Simulation summary

scandium magnesium silicide Sc₄Mg₁₁Si (space group P2₁/m)
functional: r2SCAN meta-GGA
lead of parallel spins over the best other order: -41 meV per magnetic atom

lithium cadmium indium sulfide LiCd₂InS₄ (space group P2/m), (001) surface plane
functional: HSE06, as a correction to r2SCAN+rVV10
ionisation energy by HSE06 at the most stable face: 7.29 eV
electron affinity by HSE06: 4.92 eV